Calculations on a N dopant on a Se site in 2H ε-gallium monoselenide (site 2i at 2/3 1/3 0.15) with r²SCAN+rVV10 with HSE06 band edges yield a zero phonon line (electron capture at charge 0) of 1.66 eV, a relaxation energy (electron capture at charge 0) of 0.17 eV, a mean phonon energy (electron capture at charge 0) of 29 meV, a lower bound on the Huang Rhys factor (electron capture at charge 0) of 5.9, a classical barrier to nonradiative capture (electron capture at charge 0) of 3.24 eV and an emission peak if radiative (electron capture at charge 0) of 1.49 eV.
With r²SCAN, we obtain for HfNiCuIn(111) [F-43m] (terminated by half a plane of In, with Ni beneath) a work function of 4.58 eV.
Calculations on caesium bismuth bromide perovskite(10-10) (terminated by half a plane of CsBr, with 2 Br beneath, from the bulk band edges) with r²SCAN+rVV10 yield an ionization potential of 6.12 eV.
Calculations on a self-trapped electron in ZnAsF5 [C2/c] with r²SCAN yield a trapping energy of 2.05 eV, a level below conduction band of 4.38 eV, a distortion energy of 2.33 eV and a hopping barrier of 0.24 eV.
Calculations on a substitutionally disordered alloy of MgGe0.875Si0.125As2 [I-42d] with r²SCAN yield an energy of formation of -0.37 eV per atom.
Calculations on GaTaF6(100) [Fm-3m] (F-terminated, with GaTaF4 beneath) with r²SCAN yield a surface energy of 0.03 J/m².
With r²SCAN+rVV10 with HSE06 band edges, we obtain for interstitial Pt in PtOF2 [Pca21] (remark: further charges may be stable) a unpaired electrons (charge +3) of 1 and a unpaired electrons (charge +2) of 0.00.
With HSE06, we obtain for interstitial vanadium diffusion in rutile germanium(IV) oxide (+2 charge state, unpaired electrons: 3) a migration barrier (along [0 0 1]) of 1.44 eV.
With r²SCAN, we obtain for delafossite AgScO2(11-20) (AgScO2-terminated, with AgScO2 beneath, from the bulk band edges) an electron affinity of 2.44 eV.
Calculations on Ti5VC3(110) [C2/m] (Ti-terminated, with Ti and 2 C beneath) with r²SCAN yield a work function of 3.46 eV.
With r²SCAN with HSE06 band edges, we obtain for a N dopant on a P site in triclinic ruthenium tetraphosphide (site 2i at 0.27 0.43 0.45, in the growth that favours it most) (remark: further charges may be stable) a formation energy with Fermi level in mid gap of 1.87 eV.
Calculations on NiAs-type PtSn(0001) [P63/mmc] (terminated by half a plane of Sn, with Pt beneath) with r²SCAN yield an outer atoms move out from slab middle (Sn) of -0.15 Å.
Calculations on an interstitial Li atom in Rb2ZnH4 [Pnma] with HSE06 yield a transition level above valence band (+1/0) of 4.16 eV and a transition level below conduction band (+1/0) of 1.03 eV.
With HSE06, we obtain for AsS2(010) [P-1] (S-terminated, with S and As beneath, from the bulk band edges) an electron affinity of 3.78 eV.
Calculations on a small electron polaron in hafnium titanate [I41/a] with r²SCAN yield a trapping energy of 0.65 eV, a level below conduction band of 1.49 eV, a distortion energy of 0.84 eV and a hopping barrier of 0.25 eV.
With r²SCAN, we obtain for Ti3P-type Nb3Si(110) (Nb-terminated, with Nb, Nb and Si beneath) a work function of 3.66 eV.